Calculated properties

According to r2SCAN, Co3Si4 (Pnma) has a states at the Fermi level per eV per atom of its element (Co 3d) of 0.19 and a states at the Fermi level per eV per atom of its element (Si 3p) of 0.075. At the r2SCAN level, Y2Rh4Sn3 (Cmce) shows a states at the Fermi level per eV per atom of its element (Y 4d) of 0.58, a states at the Fermi level per eV per atom of its element (Rh 4d) of 0.50, a states at the Fermi level per eV per atom of its element (Sn 5s) of 0.046 and a states at the Fermi level per eV per atom of its element (Sn 5p) of 0.40. At the r2SCAN level, TiWP (P-62m) shows a states at the Fermi level per eV per atom of its element (Ti 3d) of 0.34, a states at the Fermi level per eV per atom of its element (W 5d) of 0.51 and a states at the Fermi level per eV per atom of its element (P 3p) of 0.066. At the r2SCAN level, Sc8Ni2In (C2/m) shows a states at the Fermi level per eV per atom of its element (Sc 3d) of 0.89, a states at the Fermi level per eV per atom of its element (Ni 3d) of 0.36, a states at the Fermi level per eV per atom of its element (In 5s) of 0.016 and a states at the Fermi level per eV per atom of its element (In 5p) of 0.24. At the r2SCAN level, CrZrSe3 (R-3) shows a states at the Fermi level per eV per atom of its element (Cr 3d) of 0.46, a states at the Fermi level per eV per atom of its element (Zr 4d) of 0.41 and a states at the Fermi level per eV per atom of its element (Se 4p) of 0.10. According to r2SCAN, Ca2MgPt4Ga3 (P-4m2) has a states at the Fermi level per eV per atom of its element (Ca 3d) of 0.31, a states at the Fermi level per eV per atom of its element (Pt 5d) of 0.17, a states at the Fermi level per eV per atom of its element (Ga 4s) of 0.070 and a states at the Fermi level per eV per atom of its element (Ga 4p) of 0.44. According to r2SCAN+rVV10, cubic BaPtAs has a states at the Fermi level per eV per atom of its element (Ba 5d) of 0.24, a states at the Fermi level per eV per atom of its element (Pt 5d) of 0.24, a states at the Fermi level per eV per atom of its element (As 4s) of 0.016 and a states at the Fermi level per eV per atom of its element (As 4p) of 0.29. According to r2SCAN+rVV10, In3SbTe2 (I4/mmm) has a states at the Fermi level per eV per atom of its element (In 5s) of 0.19, a states at the Fermi level per eV per atom of its element (In 5p) of 0.15, a states at the Fermi level per eV per atom of its element (Sb 5s) of 0.020, a states at the Fermi level per eV per atom of its element (Sb 5p) of 0.26, a states at the Fermi level per eV per atom of its element (Te 5s) of 0.020 and a states at the Fermi level per eV per atom of its element (Te 5p) of 0.19.